Simulation summary

Within r2SCAN, the (-111) surface of Na6Be8O11 (P-1) is found to have a surface formation energy of 0.72 J/m².

Within r2SCAN, the (111) surface of C15b LaMgNi4 is found to have a surface formation energy of 1.50 J/m².

The (100) surface of Hg2Cd3SeS4 (I-4m2) was studied in r2SCAN, where its surface formation energy equals 0.36 J/m².

Within r2SCAN, the (100) surface of Ti4Sn (Imma) is found to have a surface formation energy of 1.70 J/m².